{"formula": "MnNiRhAl", "sg": "F-43m", "xc": "r²SCAN", "Mn 3d orbital occupancy per atom": 5.6, "occupied Mn 3d band center relative to the Fermi level [eV]": -2.96, "Ni 3d orbital occupancy per atom": 8.8, "occupied Ni 3d band center relative to the Fermi level [eV]": -2.64, "Rh 4d orbital occupancy per atom": 8.5, "occupied Rh 4d band center relative to the Fermi level [eV]": -3.27}
{"formula": "Na2MoBr6", "sg": "R-3", "xc": "r2SCAN+U+rVV10", "mean atomic volume [Å³/atom]": 29}
{"formula": "SnSbSe2Br", "sg": "P2_1/m", "xc": "r2SCAN+rVV10", "average Bader volume of Sn [Å3]": 26.4, "average Bader volume of Sb [Å3]": 22.7, "average Bader volume of Se [Å3]": 31.1, "average Bader volume of Br [Å3]": 37.3}
{"formula": "TaNbCrMn", "sg": "F-43m", "xc": "r²SCAN", "Mn 3d orbital occupancy per atom": 5.9, "occupied Mn 3d band center relative to the Fermi level [eV]": -1.70}
{"formula": "C5H15B10IO2", "sg": "P-1", "xc": "r2SCAN+rVV10", "effective mass mn* for electrons 5° away from [110] [mₑ]": 4.2, "electron mass in a direction 24° away from the perpendicular to the b–c plane [mₑ]": 7.1}
{"formula": "Sc7Ir2S2", "sg": "Imm2", "xc": "r²SCAN", "ε″ (interband, 3 eV)": 9.6, "ε″ (interband, 5 eV)": 8.5}
{"formula": "La2Cu3InSn4", "sg": "P-4m2", "xc": "r²SCAN", "Sn 5p PDOS at EF (states/eV/Sn atom)": 0.16}
{"formula": "Ti4CoGa", "sg": "P4/mcc", "xc": "r²SCAN", "Ti 3d PDOS at EF (states/eV/Ti atom)": 1.34, "Co 3d PDOS at EF (states/eV/Co atom)": 0.65, "Ga 4s PDOS at EF (states/eV/Ga atom)": 0.024, "Ga 4p PDOS at EF (states/eV/Ga atom)": 0.33}
{"formula": "CaSn2Ge", "sg": "P4/mmm", "xc": "r²SCAN", "energy width ΔE of the hyperbolic window [eV]": 0.00, "interband ε2 averaged over 800–2500 nm": 90}
{"formula": "SrAg3Ga", "sg": "I4mm", "xc": "r²SCAN", "size of the Ga NMR quadrupolar coupling CQ [MHz]": 3.88, "max. NQR freq. (Ga) [MHz]": 1.94}
{"formula": "Ba2InTaO6", "sg": "Fm-3m", "xc": "GW (G0W0@r2SCAN)", "calculated smallest valence-to-conduction band separation at the same k-point [eV]": 6.38, "quasiparticle renormalization factor Z at the VBM": 0.76, "quasiparticle renormalization factor Z at the CBM": 0.81, "calculated band-gap energy (incl. SOC) [eV]": 6.30, "calculated SOC-corrected minimum direct gap [eV]": 6.30}
{"formula": "LaZrSe3", "sg": "C2/m", "xc": "r2SCAN+rVV10", "average Bader volume of La [Å3]": 21.5, "average Bader volume of Zr [Å3]": 14.5, "average Bader volume of Se [Å3]": 31.0}
{"formula": "PuBr2Cl4", "sg": "C2/m", "xc": "r2SCAN+rVV10", "magnetization [T]": 0.22}
{"formula": "Fe3Cm(BO3)4", "sg": "R32", "xc": "HSE", "largest absolute value of the integrated magnetization in a Cm atomic sphere [μ_B]": 6.49, "max abs(m) in Fe atomic spheres [μ_B]": 4.07}
{"formula": "ReBe22", "sg": "Fd-3m", "xc": "r²SCAN", "Re-site Vzz [×10²¹ V/m²]": 0.00}
{"formula": "Gd(SeO3)Cl", "sg": "Pnma", "xc": "r²SCAN", "Curie-Weiss temperature θCW [K]": -0.27}
{"formula": "C40 VSi2", "sg": "P6422", "xc": "r²SCAN", "average V Bader charge [e]": 0.89, "average Si Bader charge [e]": -0.44}
{"formula": "Ti6Sn2P", "sg": "P-62m", "xc": "r²SCAN", "average Bader volume of Ti [Å3]": 12.8, "average Bader volume of Sn [Å3]": 29.3, "average Bader volume of P [Å3]": 22.1}
{"formula": "RuRhIn2", "sg": "P4/mmm", "xc": "r²SCAN", "average Ru Bader charge [e]": -0.60, "average Rh Bader charge [e]": -0.69, "average In Bader charge [e]": 0.64}
{"formula": "URh6Pb", "sg": "P4/mmm", "xc": "r²SCAN", "Re(ε) at 633 nm": -0.37, "ε2 at 633 nm": 31}
{"formula": "Ca2MnNbO6", "sg": "P2_1/m", "xc": "r2SCAN+U", "me* [mₑ]": 1.80}
{"formula": "RbCrVI6", "sg": "P312", "xc": "r2SCAN+U+rVV10", "valence band effective density of states Nv at room temperature [cm^-3]": 5.9e+20, "energy separation to the next valence band of the same spin [eV]": 0.03, "absolute VBM↑–VBM↓ separation [eV]": 0.74}
{"formula": "Ca3MgIn12", "sg": "P4/mmm", "xc": "r²SCAN", "CIE L*": 94, "color coordinate a*": 0.00, "b* (CIELAB color)": 1, "CIE 1976 a,b chroma": 1}
{"formula": "Y2Pd5Pt5", "sg": "Pmmm", "xc": "r²SCAN", "energy width ΔE of the hyperbolic window [eV]": 0.00, "interband ε2 averaged over 800–2500 nm": 41}
{"formula": "K6Pb2O5", "sg": "P-1", "xc": "r²SCAN", "C11 [GPa]": 38.3, "C12 [GPa]": 15.9, "C13 [GPa]": 17.4, "C22 [GPa]": 44.0, "C23 [GPa]": 18.5, "C33 [GPa]": 47.7}
{"formula": "Ca5Pd2Sb", "sg": "I4/mcm", "xc": "r²SCAN", "Re(ε) at 633 nm": 0.25, "ε2 at 633 nm": 9.9}
{"formula": "CrNi3Sb4", "sg": "P-3m1", "xc": "r²SCAN", "energy width ΔE of the hyperbolic window [eV]": 0.00, "interband ε2 averaged over 800–2500 nm": 35}
{"formula": "Cs2HgZn2Se4", "sg": "C2/m", "xc": "r²SCAN", "electronic band gap at the r2SCAN level without SOC [eV]": 1.32}
{"formula": "Nb2Mn3Ga", "sg": "C2", "xc": "r²SCAN", "volume dependence of the magnetic moment, ∂ln m/∂ln V": 1.55, "inverse volume compressibility [GPa]": 122}
{"formula": "HgSn3SbP", "sg": "P2_1/m", "xc": "HSE", "calculated band-gap energy [eV]": 0.0}
{"formula": "Ag7VF12", "sg": "R-3", "xc": "r2SCAN shifted to the HSE06 gap", "static index of refraction (electronic only)": 2.61, "ε_inf": 6.80, "n(589 nm)": 1.41, "long-wavelength birefringence": 0.643, "589 nm birefringence": 0.540, "threshold energy for direct absorption of 1 per micrometer [eV]": 0.92}
{"formula": "Cr4SiSe8", "sg": "F-43m", "xc": "r²SCAN", "dNN(Si–Se) [Å]": 2.33, "dNN(Cr–Se) [Å]": 2.46}